| Formula | System | Method | Remark | Result |
|---|---|---|---|---|
| h-BN-like Al0.75Sc0.25N with 16.7% Y substitution on the cation sublattice, layers constrained to be planar | in-plane cell vectors of the wurtzite phase's (0001) plane scaled by -1% biaxial strain, one special quasi-random Al28Sc12Y8N48 cell | HSE06 on r²SCAN+rVV10 geometries | not checked against measurements | highest filled level relative to the wurtzite film's (aligned at the anions) 1.11 eV; lowest empty level relative to the wurtzite film's (aligned at the anions) -0.75 eV |
| (101)-oriented α-cristobalite SiO2 with 4.9 × 10¹⁴ single ≡Si-OH groups per cm² | ordered monolayer of the silanetriol C8H20O3Si (O-H* + R-Si(OH)3 → O-Si(OH)2R* + H2O, R = octyl), molecular coverage 2.45 nm⁻², 1 per periodic cell | rev-vdW-DF2 | not checked against measurements; the silanes aren't cross-linked | reaction energy per molecule (from the uncoated surface and the gas, negative if favourable) -1.37 eV; reaction energy per area (from the uncoated surface and the gas, negative if favourable) -3.4 eV/nm² |
| a-InGaZnO (In:Ga:Zn = 2:3:1) | In atom (bonded to 6 O; 3.66 Å from the defect) at an O vacancy holding one H (charge +1; as H on metal; the missing O was bonded to 1 In and 2 Ga; nearest metals Ga at 1.7 Å, In at 2.0 Å, Ga at 2.8 Å, Ga at 2.9 Å and Ga at 3.3 Å) | LAK on r²SCAN geometries | such values missed their lab check, which had only other elements; a learned potential made the glass | quadrupole coupling C_Q of ¹¹⁵In 348 MHz |
| a-InGaZnO (In:Ga:Zn = 3:1:2) | In atom (bonded to 6 O at 2.15 to 2.30 Å), pristine structure from quench run 3 | LAK on r²SCAN geometries | such values missed their lab check, which had only other elements; a learned potential made the glass | quadrupole coupling C_Q of ¹¹⁵In 146 MHz |
| an adlayer of atomic F on Al-terminated Al3Ta(110) | 1.4 nm² cell | r²SCAN+rVV10//rev-vdW-DF2 | not checked against measurements; the surface itself rearranges; lies above a mixture of thinner and denser layers in rev-vdW-DF2; may be far too high, as forms that rebuild the surface were set aside | mean formation energy per adsorbate (12.9 per nm², against F2(g)) -4.55 eV |
| amorphous-phase InGaZnO4 | O atom (bonded to 1 In and 2 Ga; 3.29 Å from the defect) at interstitial H (charge +1; as a hydroxyl; nearest metals Zn at 2.2 Å, Ga at 2.4 Å, In at 2.7 Å, Ga at 2.8 Å and In at 2.9 Å) | r2SCAN | not checked against measurements; a learned potential made the glass; without the cell's charged background, about 0.2 eV higher per unit of positive charge; with the core hole its sign may differ | initial-state O 1s binding-energy shift (relative to its element's mean in the defect-free film) 0.36 eV; initial-state O 1s binding-energy shift (relative to the same atom without the defect) 0.07 eV |
| amorphous In-Zn mixed oxide with a molar In-to-Zn ratio of 1:3 | pristine structure from quench run 1 | r²SCAN ΔSCF | such values missed their lab check; a learned potential made the glass | change in the mean binding-energy difference O 1s less In 3d (relative to crystalline In2O3) 0.01 eV; change in the mean binding-energy difference O 1s less Zn 2p (relative to crystalline ZnO) -0.57 eV |
| gaseous WOCl⁺ | triplet, cation of: chlorooxotungsten | ωB97X-D3(BJ) | - | harmonic wavenumber (mode 1 of 3 in ascending order) 209 cm-1; harmonic wavenumber (mode 2 of 3 in ascending order) 474 cm-1; harmonic wavenumber (mode 3 of 3 in ascending order) 1148 cm-1 |